Simulation summary

Crystal; Symmetry; System; Theory; Remark; Result
V₂N; P3̄1m; Mg diffusing by the vacancy mechanism, replacing vanadium, with a vanadium-site vacancy as its partner; RPBE on r2SCAN geometries; not checked against measurements; solute–vacancy binding energy (positive = attractive) 0.24 eV
O interstitial defect in amorphous In₂O₃; -; at a site where it sits at charge 0 as a peroxide ion, one O bonded to In at 2.16 and 2.22 Å, the other O to In at 2.11, 2.33 and 2.53 Å, EF at the CBM, referenced to ½O₂; HSE; "a learned potential made the glass; not checked against measurements, and a related check on crystals missed; one site in one model"; ΔEf (charge -2) -0.53 eV
atomic O on the Si/Ti-terminated C54-TiSi2(131) surface; -; axis order a < b < c, 1.4 O·nm⁻², most stable site; rev-vdW-DF2; -; "maximal displacement magnitude among host atoms 0.20 Å; host strain energy E_strain 0.24 eV"
vacuum-separated ZrO₂ (1̄11) slab containing 6 cation layers and constructed from the monoclinic structure (space group P21/c); -; with 2 H2O taken up on each face, doped with 1 Ti for Zr per 44 Å² cell, dopants in the outermost cation layer; r2SCAN on r2SCAN+rVV10 geometries; not checked against measurements; solution energy relative to rutile TiO₂ and monoclinic ZrO₂ 0.196 eV per Ti
4H-SiC(0001), with one H on each top Si atom, after adsorbing 12.2 H per nm²; -; reaction H(g) → H(surface), 0.98 nm² cell; rev-vdW-DF2//r2SCAN+rVV10; "r2SCAN+rVV10 missed its lab check on metals; a rebuilt layer, which a real surface needn't reach; on the hexagonally stacked one of this polytype's two terraces"; mean reaction energy between zero coverage and this coverage -2.25 eV
[Ba(C₂H₄NO₂)(H₂O)₈]+ (solvent: water); -; "capped square antiprismatic, singlet, ligand bound by 1 carboxyl O; ligand, in any protonation state: glycinate"; B3LYP-D4/C-PCM with no outer waters; -; "bond length r(O-H) at the H bearing the most positive charge 0.970 Å; zero-point vibrational energy (ZPVE) 672.7 kJ mol⁻¹; CN of Ba 9"
a Si dangling bond (backed by three O) with added OH near the interface of SiO2 on Si(001) (model 2); -; 2.6 Å into the amorphous SiO2 from interface 1; HSE; "one site in one model; the site was built around H, so may be tight; a lower structure may be missing; its depth differs with its charge; not checked against measurements"; "binding energy of OH at the defect relative to a free OH radical (positive if bound), same charge 0 before and after 5.90 eV; ΔEb (positive if bound) vs. free •OH, EF = (E_VBM + E_CBM)/2 of Si 5.90 eV; Eb (>0 bound, free OH radical reference) with EF at the CBM of Si 5.90 eV"
reaction Ru(cymene)(chd)* → Ru(cymene)* + chd* on Ru(10-15) precovered with 11.8 H per nm²; -; 1.69 nm² cell, chd: 1,3-cyclohexadiene, cymene: p-cymene; harmonic transition-state theory on RPBE//rev-vdW-DF2; "the barrier may be far too high, as the path may not begin at the reactant's lowest pose; may be too fast, as any rise to the separated fragments isn't counted"; common logarithm of the reaction probability per surface collision from the gas phase at 300 °C, layer blocking not included -11.8
SH/H-terminated Ge(100)-(2×1) (one of each per dimer, all SH on the same side of the dimer row); -; band of the Ge-S stretch of SH bonded to Ge (3 modes per cell) at the reacting site before the step S-H* + Hf(NMe2)4 → S-Hf(NMe2)3* + HNMe2, computational cell 1.3 nm² in area; GGA-PBEsol; -; intensity-weighted band center in the harmonic approximation 370 cm-1
a-In–Ga–Zn–O with cation ratio In:Ga:Zn = 3:1:1; -; "14 O atoms (those within 4 Å of the defect) at an O vacancy holding one H (charge -1; as H on metal; the missing O was bonded to 2 In and 1 Ga; nearest metals In at 2.0 Å, Ga at 2.2 Å, In at 2.3 Å, In at 3.4 Å and Ga at 3.6 Å)"; r²SCAN; "not checked against measurements; a learned potential made the glass; metals trap two of the electrons, and in HSE06 such forms are almost never as stable as charge +1; without the cell's charged background, about 0.2 eV higher per unit of positive charge"; mean initial-state O 1s core-level shift (CLS) in binding energy vs. the same atoms without the defect -0.02 eV
amorphous gallium-zinc oxide (2:1 Ga:Zn); -; "O atom (bonded to 3 Ga; 2.60 Å from the defect) at an O vacancy holding one H (charge +1; as H on metal; the missing O was bonded to 2 Ga and 1 Zn; nearest metals Ga at 1.7 Å, Zn at 1.8 Å, Ga at 3.0 Å, Zn at 3.3 Å and Ga at 3.5 Å)"; HSE06 on r2SCAN geometries; "such values missed their lab check; a learned potential made the glass"; ¹⁷O quadrupole coupling C_Q (eQV_zz/h) 5.13 MHz
vacuum-separated Hf₀.₅Zr₀.₅O₂ (1̄11) slab containing 8 cation layers and constructed from the monoclinic structure (space group P21/c); -; alternating Hf/Zr layers, 4 substitution(s) of 2 F for one O per 44 Å² cell on each side; r2SCAN+rVV10; not checked against measurements; magnitude of the vacuum-level offset between the two faces 0.01 eV
HCHO* → CH₂* + O* on EtCp-precovered Rh(111) (1.9 EtCp/nm²); -; slab area 1.57 × 10⁻¹⁴ cm² per cell; r2SCAN+rVV10//rev-vdW-DF2; "the same calculation in rev-vdW-DF2 missed its lab check on clean surfaces' barriers; the slab's lower magnetic state isn't used"; "intrinsic activation energy of the surface step, from the adsorbed reactant 1.12 eV; reverse Ea relative to isolated adsorbed products 1.35 eV"
IrAl; Pm3̄m; Na diffusing by the vacancy mechanism, replacing aluminum, with an aluminum-site vacancy as its partner; r²SCAN; -; "sodium Bader net charge in the minimum-energy state 0.76 e; μ(Na) in the lowest-energy state 0 μ_B; defect relaxation volume in the ground state -5.4 Å³; d_min(Na-Ir) in the lowest-energy configuration 2.67 Å; d_min(Na-Al) in the lowest-energy configuration 2.95 Å"
pristine tungsten (110) substrate; -; "C atom (bonded to 3 H and C; C-C 1.52 Å) of intact adsorbed AlEt3, surface coverage 0.88 nm⁻²"; PBEsol ΔSCF on r2SCAN+rVV10 geometries; "its lab check passed, but had no case like this; at best metastable, as a reacted form is lower"; EB(C 1s) (EF = 0, calibrated to one experimental line) 284.61 eV
bare (110) face of GaAs; -; "surface As atom (bonded to 2 Ga, and to O of the adsorbate; 0.2 Å above the adsorbate-free surface's top heavy atom) beside adsorbed atomic O, surface coverage 0.74 nm⁻²"; r2SCAN on r2SCAN+rVV10 geometries; a bond of the surface opens; "As Bader charge (ground state) 0.25 e; Bader charge of As with the core hole (hole charge included) 0.17 e"